DFT results

We ran G0W0@HSE06 with spin-orbit coupling on 1T-ZrSe₂ (P-3m1, trigonal) and found that its signed inversion gap at the G0W0 level (negative when bands are inverted) is 2.05 eV and its energy margin of the class assignment at the G0W0 level is 2.05 eV.

When intermetallic KMgBi (P4/nmm, tetragonal) is calculated with r2SCAN, the shear modulus is 14 GPa and the Young's modulus (Y) is 36 GPa.

We ran r2SCAN on the cesium dysprosium oxide CsDyO₂ (P6₃/mmc, hexagonal) and found that its r2SCAN electronic dielectric constant is 3.87.

We ran r2SCAN+DMFT at 300 K with a fixed double counting on Mn2FeB2 (P4/mbm) (double counting: fixed, bands: r2scan, kelvin: 300) and found that its magnetic-ion contribution to the states at the poorer edge of the DMFT gap (0 if there is no gap or a wide band sets it) is 0.00 %.

We ran r2SCAN+DMFT at 600 K with a fixed double counting on intermetallic Ti₂Fe₃Pt₃ (Pmmm, orthorhombic) (double counting: fixed, bands: r2scan, kelvin: 600) and found that its magnetic-ion contribution to the states at the poorer edge of the DMFT gap (0 if there is no gap or a wide band sets it) is 0.00 %.

We ran r2SCAN on Y3Cu (Pnma) and found that its incompressibility is 48 GPa.

When Ti2MoIr (Fm-3m) is calculated with r2SCAN, the theoretical density is 10.59 g/cc, the energy above the convex hull of competing phases is -30 meV atom⁻¹, the cohesive energy Ec is 6.21 eV/atom and the Fermi-level density of states is 0.94 per eV per atom.

We ran HSE06 on Ag₂CdSiO₄ (I-4, tetragonal) and found that its magnetic moment is 0.00 μB per atom.

We ran r2SCAN on RbGe3As3 (Pnma) and found that its theoretical density is 4.52 g/cc, its energy above the convex hull of competing phases is -9 meV atom⁻¹ and its cohesive energy Ec is 3.26 eV/atom.

We ran r2SCAN on intermetallic Th₂TcAl₃ (P6₃/mmc, hexagonal) and found that its ΔHf is -0.48 eV/atom.

When a (331) slab of L21 Co₂TaAl is calculated with r2SCAN, the surface energy γ is 3.02 J/m^2.

When the scandium titanium arsenide ScTiAs (P4/nmm, tetragonal) is calculated with r2SCAN, the theoretical density is 5.20 g/cc, the energy above the convex hull of competing phases is -57 meV atom⁻¹, the cohesive energy Ec is 4.98 eV/atom and the Fermi-level density of states is 0.78 per eV per atom.

When spinel AlV₂O₄ (Fd-3m, cubic) (bands: r2scan) is calculated with r2SCAN, the bandwidth W of the frontier d manifold is 2.96 eV, the t_max (frontier d bands) is 0.472 eV and the spread in frontier d-orbital energies εd is 0.26 eV.

When the manganese iron germanide Mn₂Fe₃Ge (P2/c, monoclinic) is calculated with r2SCAN, the magnetic moment is 0.00 μB per atom.

We ran r2SCAN+D4 on C₂Te₂F₆ (P2₁/c, monoclinic) and found that its theoretical density is 3.49 g/cc and its energy above the convex hull of competing phases is 405 meV atom⁻¹.

We ran r2SCAN on the (001) surface of ZrNiZn4 (Cmcm) (no spin) and found that its surface energy γ is 1.45 J/m^2.

We ran r2SCAN on a (011) slab of alpha-CdCrO₄ (non-spin-polarized) and found that its IP is 7.75 eV.

When the manganese titanium oxide Mn₂Ti₃O₈ (C2/m, monoclinic) is calculated with HSE06, the magnetic moment is 0.00 μB per atom.

We ran r2SCAN on Nb5Ge3 (I4/mcm) and found that its ΔHf is -0.54 eV/atom.

We ran r2SCAN+DMFT at 600 K with a fixed double counting, paramagnetic on the zirconium titanium carbide ZrTiC (C2/m, monoclinic) and found that its energy gap from paramagnetic DMFT is 0.0 eV and its mass renormalisation factor within DMFT is 1.08.

We ran r2SCAN+rVV10 on a (10-17) slab of lead tin telluride Pb₄SnTe₅ (R-3m, rhombohedral) and found that its surface energy γ is 0.38 J/m^2.

We ran r2SCAN on Zr₄BN₃ (P6₃/mmc, hexagonal) and found that its volume per atom is 12.9 A^3/atom.

When K3LiPb4 (Cmcm) is calculated with r2SCAN, the theoretical density is 5.40 g/cc, the energy above the convex hull of competing phases is -10 meV atom⁻¹ and the cohesive energy Ec is 2.29 eV/atom.

When the magnesium gallium telluride MgGa₂Te₄ (I-4, tetragonal) is calculated with r2SCAN+rVV10, the volume per atom is 31.9 A^3/atom.

When the sodium vanadium oxide Na₄VO₄ (P-1, triclinic) is calculated with r2SCAN, the ΔHf is -2.07 eV/atom.

We ran r2SCAN+DMFT at 600 K with a fixed double counting on ScMn6Sn6 (P6/mmm) and found that its magnetic-ion contribution to the states at the poorer edge of the DMFT gap (0 if there is no gap or a wide band sets it) is 0.00 %.

When the (110) surface of GeS2 (Ibam) is calculated with r2SCAN+rVV10, the IP is 6.65 eV.

When Ta4AlC3 (P63/mmc) (compare: mixture) is calculated with PBEsol against the same mixture relaxed again, the PBEsol decomposition energy ΔE_decomp (compound minus competing-phase mixture) is 0.0 meV atom⁻¹.

We ran r2SCAN on the iron aluminum germanide Fe₆AlGe (P4/mmm, tetragonal) and found that its magnetic moment is 1.88 μB per atom.

We ran r2SCAN+rVV10 on a (112) slab of cadmium zinc telluride CdZnTe₂ (P-4m2, tetragonal) and found that its IP is 5.46 eV.

We ran the RPA on formation and cohesion (on r2SCAN's orbitals) on HfSiO4 (I41/amd) and found that its cohesive energy in the random-phase approximation is 6.89 eV/atom and its RPA energy of formation ΔEf is -3.45 eV/atom. Experiment gives it a formation enthalpy of -3.5422 eV/atom (hafnon (zircon structure), 298 K, drop solution calorimetry).

When a (11-23) slab of magnesium zinc selenide Mg₄ZnSe₅ (R3m, rhombohedral) is calculated with r2SCAN, the surface energy γ is 0.63 J/m^2.